Calculated properties

## tetragonal PbFePa2O8 [I-4]
DFT-r2SCAN results
net magnetization: 0.35 T
spin polarization at the Fermi level: 23 %

## orthorhombic Sr2Zn5Ge [Cmcm]
DFT-r2SCAN results
net magnetization: 0.026 T
spin polarization at the Fermi level: 0.0 %

## tetragonal Sc8AlC4 [I4/m]
DFT-r2SCAN results
net magnetization: 0.093 T
spin polarization at the Fermi level: 48 %

## orthorhombic Fe3IrPt4 [Pmma]
DFT-r2SCAN results
net magnetization: 1.14 T
spin polarization at the Fermi level: -12 %